Computed values

orthorhombic AlGa$_4$P$_5$ in Imm2, -3.6% biaxial strain in the (001) plane
functional: GLLB-SC
m$_h$* (harmonic average over directions): 0.270 mₑ

rhombohedral Al$_4$GaSb$_5$ in R3m
functional: GGA-PBE
m$_h$* (harmonic average over directions): 0.114 mₑ

P$_2$Se$_3$, isolated sheet, +2% uniaxial strain in its plane, at right angles to a shortest lattice vector, other dimensions held
functional: GGA-PBEsol
m$_h$* (harmonic average over directions): 0.706 mₑ
strain energy: 2.442 meV per atom
uniaxial stress (tension positive): 0.917 N/m

trigonal Cd$_2$SSe in P3m1, +0.5% biaxial strain in the (0001) plane
functional: PBE+D4
m$_h$* (harmonic average over directions): 0.252 mₑ
strain energy: 0.375 meV per atom
mean in-plane normal stress in the tension-positive convention: 0.418 GPa

trigonal Mo$_2$Se$_3$Te in P3m1, +0.75% biaxial strain in the (0001) plane
functional: r²SCAN
m$_h$* (harmonic average over directions): 0.989 mₑ

trigonal MgCdSSe in P3m1, +1.5% biaxial strain in the (11-20) plane, other dimensions held
functional: LDA
m$_h$* (harmonic average over directions): 0.350 mₑ

tetragonal Au$_4$LaCsO$_8$ in I$\bar{4}$
functional: PBE+D3
remark: doubtful
m$_h$* (harmonic average over directions): 4.133 mₑ

rhombohedral PbLi$_8$O$_6$ in R$\bar{3}$, +4.5% shear strain between [1-100] and [0001]
functional: GLLB-SC
remark: doubtful
m$_h$* (harmonic average over directions): 2.090 mₑ

rhombohedral Al$_2$LaBO$_6$ in R32
functional: GGA-PBE
m$_h$* (harmonic average over directions): 1.605 mₑ

AgYF2I2 in R3m
functional: optB88-vdW
m$_h$* (harmonic average over directions): 0.725 mₑ

trigonal Ta$_2$SrBa$_3$O$_9$ in P$\bar{3}$m1, +1.6% biaxial strain in the (11-20) plane, other dimensions held
functional: r²SCAN
remark: doubtful
m$_h$* (harmonic average over directions): 1.905 mₑ

AlB7N8 in P-6m2
functional: PBE+D3(BJ)
m$_h$* (harmonic average over directions): 1.335 mₑ

tetragonal In$_2$Te$_5$ in I4/m
functional: GGA-PBEsol
m$_h$* (harmonic average over directions): 0.290 mₑ
modulus of rigidity (Hill average): 15.28 GPa
VRH Young's modulus: 36.44 GPa
C11: 42.54 GPa
C12: 3.71 GPa

cubic BaTiO3 in Pm-3m, +1% uniaxial strain along [110]
functional: r²SCAN
remark: doubtful
m$_h$* (harmonic average over directions): 1.195 mₑ

monoclinic Al$_4$Ga$_2$As$_3$Sb$_3$ in Cm, -1.5% biaxial strain in the (100) plane
functional: GGA-PBEsol
remark: doubtful
m$_h$* (harmonic average over directions): 0.138 mₑ

monoclinic ZrHfO$_4$ in P2$_1$, +3.6% biaxial strain in the (010) plane
functional: GGA-PBEsol
remark: doubtful
m$_h$* (harmonic average over directions): 3.229 mₑ

orthorhombic MgNa$_2$Se$_2$ in Ibam, -1.2% uniaxial strain along [001]
functional: LDA
remark: doubtful
m$_h$* (harmonic average over directions): 0.525 mₑ

cubic Al$_3$InAs$_4$ in P$\bar{4}$3m, +0.75% uniaxial strain along [001]
functional: GGA-PBE
m$_h$* (harmonic average over directions): 0.188 mₑ
strain energy: 0.269 meV per atom
uniaxial stress (+ tensile, − compressive): 0.484 GPa

tetragonal Ba$_8$Sb$_4$OH$_2$ in I4/mmm
functional: GGA-PBEsol
m$_h$* (harmonic average over directions): 0.248 mₑ

monoclinic NbTa$_3$O$_{10}$ in Pm
functional: GGA-PBE
m$_h$* (harmonic average over directions): 4.828 mₑ

CdS in P63mc, +1% biaxial strain in the (10-10) plane, other dimensions held
functional: GGA-PBE
m$_h$* (harmonic average over directions): 0.314 mₑ
strain energy: 1.417 meV per atom
mean in-plane normal stress in the tension-positive convention: 1.157 GPa
observed: unstrained CdS (wurtzite, zincblende): hole mass = 0.8 m_e (300 K)

monoclinic GeSi$_3$ in P2/m, +1% uniaxial strain along [100]
functional: GLLB-SC
m$_h$* (harmonic average over directions): 0.221 mₑ

WMoS2Se2 in P-6m2
functional: LDA (VWN)
m$_h$* (harmonic average over directions): 0.763 mₑ

Sr2ZrTiO6 in Amm2
functional: GGA-PBEsol
remark: doubtful
m$_h$* (harmonic average over directions): 1.391 mₑ

trigonal ZrLi$_2$F$_6$ in P$\bar{3}$1m, +1% biaxial strain in the (0001) plane, other dimensions held
functional: RPBE
remark: doubtful
m$_h$* (harmonic average over directions): 2.267 mₑ

Li4TiO4 in Cmcm
functional: LDA
remark: doubtful
m$_h$* (harmonic average over directions): 2.250 mₑ

monoclinic In$_2$GeSiO$_7$ in Cm
functional: GGA-PBE
remark: doubtful
m$_h$* (harmonic average over directions): 1.740 mₑ

cubic TiPbO$_3$ in Pm$\bar{3}$m
functional: GGA-PBEsol
m$_h$* (harmonic average over directions): 0.416 mₑ

triclinic ZrHf$_3$O$_8$ in P1
functional: LDA
m$_h$* (harmonic average over directions): 1.855 mₑ

orthorhombic GeSi$_2$O$_6$ in C222, at 9 GPa
functional: LDA
remark: doubtful
m$_h$* (harmonic average over directions): 2.252 mₑ

Bi3AlO6 in R3
functional: GGA-PBEsol
remark: doubtful
m$_h$* (harmonic average over directions): 1.577 mₑ

orthorhombic Zr$_2$SrBaO$_6$ in Cmcm, -1.6% biaxial strain in the (001) plane
functional: GGA-PBE
remark: doubtful
m$_h$* (harmonic average over directions): 2.032 mₑ